Calculated properties

[r2SCAN] CaCu4Zn [P-6m2]: computed bandgap = 0.00 eV